Compound  Symmetry  System  Method  Remark  Result
Cd<sub>6</sub>S<sub>4</sub>SeTe  R3  Al<sub>Cd</sub> (next to 3 S and 1 Se), 1 out of 12  HSE06  -  energy of substitution 0.59 eV
MoNbN  P4/nmm  (110) surface, 8.7-Å-thick slab  optB88-vdW  -  work function 4.21 eV
HfZrSeO5  Pm  -  PBE0  -  computed band gap 2.59 eV
Pb7S3Se4  Cm  Cl substituting for Se (site 1 of 4), 1 in 12  r2SCAN  -  unit-cell parameter a 7.495 Å; b-axis length 4.298 Å; unit-cell parameter c 24.79 Å; average of the 6 shortest interatomic distances from the doping site 3.190 Å; lattice volume change on a per-atom basis 0.449 %
MoAs<sub>2</sub>  C2/m  (010) surface, 9.8-Å-thick slab  GAM  doubtful: it includes the strain energy of another functional's geometry  surface energy σ 1.12 J m-2
Fr2Sb2As  Fmmm  -  PET-MAD-S 1.6 (machine-learned potential)  -  V/N 49.6 Å3/atom
GaPd<sub>4</sub>Y<sub>5</sub>  P4/mmm  V<sub>Ga</sub><sup>×</sup>, 40-atom supercell, elemental reference states  r²SCAN+rVV10  -  E<sub>form</sub> 1.65 eV
TaYN<sub>2</sub>O  Pmc2<sub>1</sub>  V<sub>O</sub><sup>×</sup>, 40-atom supercell, elemental reference states  SevenNet-0 (machine-learned potential)  -  E<sub>form</sub> 4.54 eV
UAsS  I4/mmm  V<sub>S</sub><sup>×</sup>, supercell size: 30 atoms  HSEsol  doubtful  net μ<sub>spin</sub> per cell 27.31 μB
Sn<sub>6</sub>AuPd<sub>3</sub>  R-3m  (11-20) surface, 8.8-Å-thick slab  HSE06  doubtful: it includes the strain energy of another functional's geometry  surface energy σ 0.71 J m-2
ZrPd2In  -  (110) film, about 9 Å thick, with Cd for the outermost In  HSE06  -  computed band gap 0.00 eV
BiGaZn  F-43m  N<sub>i</sub><sup>×</sup>, 24-atom supercell, elemental reference states  PET-MAD-S 1.6 (machine-learned potential)  -  E<sub>form</sub> -0.12 eV
W<sub>4</sub>B<sub>3</sub>  C2/m  -  r2SCAN  -  V/N 11.5 Å3/atom
HfSnSSe3  Pm  -  LDA  doubtful: it includes the strain energy of another functional's geometry  formation enthalpy -0.84 eV atom⁻¹
InZn<sub>2</sub>Ca<sub>2</sub>  P4/mbm  Al<sub>In</sub>, 1 out of 6  PBEsol  -  energy of substitution 0.60 eV
AlInPSb  P2<sub>1</sub>/m  (010) surface, 9.9-Å-thick slab  HSE12+SOC  -  work function 4.46 eV
Ti5O2  -  (001) film, about 8 Å thick  HISS  -  mean density of states in a window of roughly ±0.2 eV centred on E<sub>F</sub> 0.367 states/eV per atom
InAl5SbAs5  Pm  -  LDA  -  V/N 24.1 Å3/atom
Mo<sub>3</sub>S<sub>2</sub>Se<sub>4</sub>  Cm  -  GFN1-xTB (tight binding)  doubtful: it relaxed to a cell whose proportions differ from the given one's by over 8%  conduction-band effective mass 0.94 m_e
rhombohedral CrCl<sub>3</sub>  -  2D sheet, 2L  r2SCAN  doubtful  conduction-band effective mass 5.17 m_e
Ga<sub>4</sub>V<sub>2</sub>Hf  I4/mmm  neutral vanadium-on-Hf antisite defect, 28-atom supercell, elemental reference states  PBEsol  -  E<sub>form</sub> 1.52 eV
Sn<sub>3</sub>SbBi<sub>3</sub>  P-1  -  PBEsol  -  mean density of states in a window of roughly ±0.4 eV centred on E<sub>F</sub> 0.537 states/eV per atom
Pd2NiAu  P4/mmm  (110) surface, 7.9 Å film  optB86b-vdW  doubtful: it includes the strain energy of another functional's geometry  surface energy σ 1.84 J m-2
InAuSb  F-43m  V<sub>Sb</sub><sup>×</sup>, supercell size: 48 atoms  OFR2  -  mean density of states in a window of roughly ±0.4 eV centred on E<sub>F</sub> 0.486 states/eV per atom